Computed values

Formula	Symmetry	Functional	Result
Li3Sr3Zn	Imm2	r2SCAN, from the Fermi surface	average Drude plasma frequency 3.41 eV
Ti4NbIn3	P4/mmm	r2SCAN meta-GGA	RMS Fermi velocity vF,rms 2.60 10⁵ m/s; intraband plasma frequency for a-axis polarisation 1.88 eV; b-axis plasma frequency 1.88 eV; c-axis plasma frequency 2.20 eV